DFT results

1. orthorhombic DyAlO3 (No. 74): r2SCAN density ρ 7.83 g/cm³; vs measured: DyAlO3 (perovskite, Pnma): density 7.702 g/cm³ (from unit-cell volume)
2. melilite-type La2Be2GeO7: r2SCAN formation enthalpy -3.10 eV per atom
3. kieserite (MgSO4·H2O): r2SCAN net magnetic moment μ 0.00 Bohr magnetons per atom
4. β-GaAlO3, (100)-oriented surface: r²SCAN+rVV10 IP 7.38 eV